DFT results

* rhombohedral In1 Mg2 Pd4 Y1 [R-3m]: r2SCAN imaginary part of the dielectric constant due to interband transitions at 3 eV 7.6, imaginary part of the dielectric constant due to interband transitions at 5 eV 5.4
* SrIrIn6 [Pmma]: r2SCAN imaginary part of the dielectric constant due to interband transitions at 3 eV 12, imaginary part of the dielectric constant due to interband transitions at 5 eV 6.1
* cubic Sc6 Se8 Y1 [Fm-3m]: r2SCAN imaginary part of the dielectric constant due to interband transitions at 0.5 eV 13, imaginary part of the dielectric constant due to interband transitions at 0.75 eV 4.8, imaginary part of the dielectric constant due to interband transitions at 1 eV 3.1, imaginary part of the dielectric constant due to interband transitions at 1.25 eV 2.8, imaginary part of the dielectric constant due to interband transitions at 1.5 eV 2.2, imaginary part of the dielectric constant due to interband transitions at 2 eV 0.87
* Ni3PdZn4 [R-3m]: r2SCAN imaginary part of the dielectric constant due to interband transitions at 0.5 eV 35, imaginary part of the dielectric constant due to interband transitions at 0.75 eV 21, imaginary part of the dielectric constant due to interband transitions at 1 eV 17, imaginary part of the dielectric constant due to interband transitions at 1.25 eV 17, imaginary part of the dielectric constant due to interband transitions at 1.5 eV 17, imaginary part of the dielectric constant due to interband transitions at 2 eV 13
* Sc2Mg2CuAuZn2 [P-4m2]: r2SCAN imaginary part of the dielectric constant due to interband transitions at 3 eV 12, imaginary part of the dielectric constant due to interband transitions at 5 eV 7.8
* orthorhombic Nb3 Rh4 Zn1 [Pmma]: r2SCAN imaginary part of the dielectric constant due to interband transitions at 3 eV 22, imaginary part of the dielectric constant due to interband transitions at 5 eV 13
* LaPtAlN [P4/nmm]: r2SCAN imaginary part of the dielectric constant due to interband transitions at 3 eV 7.8, imaginary part of the dielectric constant due to interband transitions at 5 eV 7.1
* hexagonal Ba1 Ge4 Rh6 [P-6m2]: r2SCAN imaginary part of the dielectric constant due to interband transitions at 0.5 eV 38, imaginary part of the dielectric constant due to interband transitions at 0.75 eV 47, imaginary part of the dielectric constant due to interband transitions at 1 eV 33, imaginary part of the dielectric constant due to interband transitions at 1.25 eV 29, imaginary part of the dielectric constant due to interband transitions at 1.5 eV 28, imaginary part of the dielectric constant due to interband transitions at 2 eV 23
* tetragonal Al1 Li2 Pt2 Zn3 [P-4m2]: r2SCAN imaginary part of the dielectric constant due to interband transitions at 0.5 eV 73, imaginary part of the dielectric constant due to interband transitions at 0.75 eV 36, imaginary part of the dielectric constant due to interband transitions at 1 eV 21, imaginary part of the dielectric constant due to interband transitions at 1.25 eV 15, imaginary part of the dielectric constant due to interband transitions at 1.5 eV 10, imaginary part of the dielectric constant due to interband transitions at 2 eV 4.4
* tetragonal Au4 Sc5 Sn1 [P4/mmm]: r2SCAN imaginary part of the dielectric constant due to interband transitions at 3 eV 9.3, imaginary part of the dielectric constant due to interband transitions at 5 eV 8.6
* tetragonal La1 Ni4 P2 [P42/mnm]: r2SCAN imaginary part of the dielectric constant due to interband transitions at 3 eV 11, imaginary part of the dielectric constant due to interband transitions at 5 eV 8.1
* Rh4AuGa3 [P4/mmm]: r2SCAN imaginary part of the dielectric constant due to interband transitions at 0.5 eV 40, imaginary part of the dielectric constant due to interband transitions at 0.75 eV 35, imaginary part of the dielectric constant due to interband transitions at 1 eV 23, imaginary part of the dielectric constant due to interband transitions at 1.25 eV 22, imaginary part of the dielectric constant due to interband transitions at 1.5 eV 22, imaginary part of the dielectric constant due to interband transitions at 2 eV 21